amorphous multicomponent oxide with In, Ga and Zn cations in a mole ratio of 10:1:1, O atom (bonded to 1 In, 1 Ga and 1 Zn at 1.83 to 2.13 Å), defect-free, quenched sample 7 by LAK on r2SCAN geometries (remark: such values missed their lab check; a learned potential made the glass; the sign means little, as η is near 1) -> ¹⁷O NMR quadrupolar coupling parameter C_Q -4.07 MHz
rhombohedral LaAlO3 (space group R-3c), pair made of N incorporated on the O sublattice and Mg incorporated on the Al sublattice, charge +4, C1 symmetry, further mode above the host's phonon bands: the 2nd highest of 2, largest on an O with 2 Al and 2 La as neighbours by DFT (r2SCAN) -> vibrational frequency in the harmonic approximation 834 1/cm
ferroelectric orthorhombic (Pca2_1) Hf0.5Zr0.5O2(111) sandwiched between short-circuited Pt(111) electrodes, 6 cation planes thick, ordered alloy, fcc Pt strained to fit the film, abrupt single-domain model, polarization counted from cubic fluorite, with 1/2 O removed for each outermost cation at its top interface, polarized away from the top interface by LDA on r2SCAN+rVV10 geometries (remark: not checked against measurements; an electrode reconstructed in the reference capacitor) -> electron barrier shift ΔΦe at the upper interface (nonstoichiometric minus stoichiometric) -0.27 eV
ZrSiO4 (space group I41/amd), vacancy of Zr, net spin 2 μB at charge +2 and 1 μB at charge +1 by HISS (remark: a real capture probably passes through an excited state; such barriers missed their lab check, and real ones can be far lower) -> classical barrier for hole capture at charge state +1 (configuration-coordinate diagram) 0.00 eV, Marcus hole-capture barrier, q = +1 0.00 eV
capacitor at V = 0 (film: wurtzite Al0.67Sc0.33N (0001), both electrodes: TiN (111) with Ti termination), 8 cation planes thick, ordered alloy with zigzag chains of the rarer cation, rock-salt TiN strained to fit the film, abrupt single-domain model, polarized from bottom to top, with one added N atom in the layer of cation plane 7 from the bottom, one per 55 Å², neutral cell, planes counted from the interface that the polarization points away from by r2SCAN+rVV10 (remark: not checked against measurements; the electrode is strained by up to 5.6%; the defect may be spread over several sites) -> DOS at the Fermi level in cation layer 7 0.0051 per eV per cation, DOS at the Fermi level in cation layer 8 0.028 per eV per cation
α-cristobalite SiO2(101) with 4.9 F per nm², ligand transfer F* + HBr → Br* + HF, which hands Br to a top Si atom (originally bonded to 3 O and 1 F), 1.63 nm² cell by RPBE//r2SCAN+rVV10 (remark: not checked against measurements) -> reactant adsorption energy before reaction (negative means binding) 0.10 eV, net reaction energy including product desorption, relative to the separated reactants 0.60 eV, reaction energy before product desorption, relative to the separated reactants 0.68 eV, energy of the desorbed gaseous product relative to its adsorbed state -0.07 eV
reaction AlH3(N(CH3)3)* → AlH2(N(CH3)3)* + H* on Al-terminated D023-ZrAl3(110) by RPBE//rev-vdW-DF2 (remark: only an estimate, as no saddle converged) -> intrinsic activation energy of the surface step, from the adsorbed reactant 0.06 eV, transition-state energy relative to the gas-phase reactant -0.84 eV
gaseous MoCl4(NCMe)2, name: bis(acetonitrile)tetrachloromolybdenum by PBE0-D3(BJ)//ωB97X-D3(BJ) (remark: not checked against measurements; the ion may have a lower form) -> adiabatic electron affinity 2.47 eV
β-Si3N4(0001) (NH2: 6.0/nm², NH: 6.0/nm²), reaction N-SiH(NMe2)2* + N → N-Si(NMe2)2* + NH (hydrogen abstraction by a radical; following N-H* + SiH(NMe2)3 → N-SiH(NMe2)2* + HNMe2; the grafted Si is bonded to one NH of the surface), 1.50 nm² cell by HSE06-D3(BJ)//r2SCAN+rVV10 (remark: not checked against measurements) -> energy of the separated products relative to the separated reactants 0.41 eV, reaction energy from separated reactants to separated products at the most favorable site found 0.36 eV, ΔE (separated reactants → adsorbed products, before desorption) 0.19 eV, energy change on desorption of the product molecule (adsorbed → gas) 0.21 eV
gaseous Ni(OH)(dmap), name: (1-dimethylamino-2-propoxo)(hydroxo)nickel by PBE0-D3(BJ)//ωB97X-D3(BJ) (remark: not checked against measurements) -> vertical IP 8.31 eV, adiabatic IE 7.88 eV, EA_vert 0.13 eV, adiabatic electron affinity 0.47 eV, vertical detachment energy (VDE) of the anion 0.92 eV
O-site vacancy in 5:1 In:Sc amorphous oxide (cation atomic ratio), mean over sites by DD-PBE0 (remark: a learned potential made the glass; not checked against measurements) -> lowest single-hop vacancy migration barrier, charge +2 0.62 eV
glassy Ga2O3, Ga atom (bonded to 4 O; to 5 O without the defect; 2.95 Å from the defect) at interstitial H (charge +1; as a hydroxyl; nearest metals Ga at 2.4 Å, Ga at 2.5 Å, Ga at 2.5 Å, Ga at 2.6 Å and Ga at 3.0 Å) by DFT (r2SCAN) (remark: not checked against measurements; a learned potential made the glass; without the cell's charged background, about 0.2 eV higher per unit of positive charge; with the core hole its sign may differ) -> initial-state Ga 1s core-level binding energy shift relative to the Ga average in the defect-free film 0.12 eV, initial-state Ga 1s core-level binding energy shift relative to the same atom in the defect-free structure 0.23 eV
bare Ir(111), surface Ir atom (bonded to 9 Ir, and to I of the adsorbate; 0.1 Å above the adsorbate-free surface's top heavy atom) beside intact adsorbed HI, coverage 0.98 per nm² by r2SCAN+rVV10 (remark: at best metastable, as a reacted form is lower) -> length of the shortest iridium–iridium bond 2.72 angstrom, Ir-Ir bond length (max) 2.75 angstrom, Ir–I(ads) bond length 2.66 angstrom
free-standing (100) slab of tetragonal (P42/nmc) Hf0.5Zr0.5O2 with 8 cation layers, indexed on a 3.6 × 3.6 × 5.2 Å cell, Hf and Zr in alternate planes, with 1 × (O added as a peroxide) on each face per 37 Å² cell by one-shot HSE06 on r2SCAN+rVV10 orbitals and geometries (remark: not checked against measurements; it may have no barrier to the lower form; only metastable; the k-mesh can miss a band edge) -> ionisation energy on the higher-vacuum-level side 7.16 eV, depth of the valence band maximum below the lower of the two surface vacuum levels 7.13 eV, electron affinity referenced to the higher of the slab's two vacuum levels 2.11 eV, electron affinity χ at the face with the lower vacuum level 2.08 eV, computed band gap (counting any surface states) 5.05 eV
bare Ta(110), reaction SiH3(NiPr2) → SiH3* + NiPr2* (dissociative adsorption), 1.23 nm² cell by RPBE//r2SCAN+rVV10 (remark: r2SCAN+rVV10 missed its lab check on barriers; a barrierless path may exist; a lower path may exist; other bonds change too) -> reverse reaction barrier 1.22 eV
polar orthorhombic (Pca21) HfO2 with Ca on 3.12% of the cation sites and Mo on 3.12% of the cation sites, stress-free, one quasi-random Hf30CaMoO64 cell, single domain, axis 1 the long one and 3 along the polarization as counted from fluorite by r2SCAN+rVV10 (remark: not checked against measurements) -> d33 -2.0 pm/V, d31 -4.2 pm/V, d32 -1.9 pm/V, d15 -3.0 pm/V, d24 7.2 pm/V, effective piezoelectric coefficient d33,f of a clamped film along c -3.79 pm/V
SiH2Cl2* on Ni/Si-terminated NiSi(111) with 1.9 EtCp/nm², 1.54 nm² cell by r2SCAN+rVV10//rev-vdW-DF2 (remark: the same calculation in rev-vdW-DF2 missed its lab check on clean surfaces; an adsorbed state may be short-lived) -> adsorption energy E_ads (negative = bound) -0.48 eV
Au (space group Fm-3m), W diffusing by the vacancy mechanism, on Au's site, paired with a vacancy of Au by DFT (r2SCAN) (remark: this method missed its lab check on differences between solutes) -> Q with thermal equilibrium vacancies 1.83 eV, activation energy of diffusion at a fixed vacancy concentration 1.40 eV
c-BN, pair made of the B vacancy and O incorporated on the N sublattice, charge -1, spin 1/2, about Cs symmetry, nucleus: B with 4 N at 1.47 to 1.59 Å, 3.06 Å from the atom with the most spin, mean of 2 alike by hybrid DFT (HSE06) (remark: in a test radical the isotropic part was over 25% off the all-electron value) -> A(¹¹B) principal value (smallest in magnitude) -2.12 MHz, intermediate-magnitude principal value of the ¹¹B hyperfine tensor -3.99 MHz, principal ¹¹B hyperfine coupling constant with the largest absolute value -4.67 MHz, core polarisation term of the ¹¹B isotropic HFCC 0.39 MHz
unsupported 6-cation-layer HfO2 (100) slab cleaved from the antipolar Pbca phase, indexed on a 10.0 × 5.2 × 5.0 Å cell, at -3% biaxial strain, bare by HSE06 on r2SCAN+rVV10 geometries (remark: not checked against measurements; it may have no barrier to the lower form; only metastable) -> absolute vacuum-level difference between the two surfaces 0.06 eV
interstitial hydrogen near the interface of an Al2O3 layer on In-terminated InAs(001), 0.1 Å into the amorphous Al2O3 from interface 2, the lower cation-terminated (001) face of InAs against Al2O3, bonded to 1 O at charge +1, bonded to 1 O at charge -1 by DFT (r2SCAN) (remark: one site in one model; includes a wider rearrangement of the stack; the H stays a proton, with its electrons on the stack's own atoms; a charge may be bound only by the small cell; an unsure charge correction; the same calculation in HSE06 missed its lab check) -> effective electron correlation energy, U_eff, of the defect in charge state 0 0.31 eV
amorphous GaZnO_x (Ga/Zn = 1/2), O atom (bonded to 4 Zn; 3.02 Å from the defect) at an O vacancy (charge +2; the missing O was bonded to 1 Ga and 2 Zn; nearest metals Ga at 1.9 Å, Zn at 2.6 Å, Zn at 3.0 Å, Ga at 3.0 Å and Zn at 3.6 Å) by DFT (r2SCAN) (remark: such values missed their lab check; a learned potential made the glass) -> ¹⁷O NMR quadrupolar coupling parameter C_Q -1.26 MHz, asymmetry parameter η of the electric field gradient tensor 0.18
wurtzite GaN (space group P63mc), N on Ga's site, charge -2, spin 1, about C1 symmetry, nucleus: Ga with 4 N at 1.84 to 2.01 Å, 2.79 Å from the atom with the most spin by r2SCAN on HSE06 geometries (remark: the state is in doubt; the ground state is unsure; the isotropic part lacks core polarization; in a test radical the isotropic part was over 25% off the all-electron value) -> A_iso(⁶⁹Ga) -10.5 MHz, b(⁶⁹Ga) (axial hf term, A∥ = a + 2b) 0.65 MHz
hydroxylated monoclinic ZrO2(-111) carrying 2.3 on-top (terminal) OH, 2.3 bridging OH and 2.3 H2O per square nanometre, etch step *Zr + *OH + HF(g) + NH3(g) → *Zr-F + H2O(g) + NH3(g) (HF turning OH into H2O, with NH3 as the proton's relay), 1.33 nm² cell by rev-vdW-DF2//r2SCAN+rVV10 (remark: not checked against measurements; a higher saddle may lie on the way; the saddle covers only a later part of the step) -> activation barrier relative to the adsorbed reactants 0.10 eV, transition state energy ETS referenced to the free reactants -1.91 eV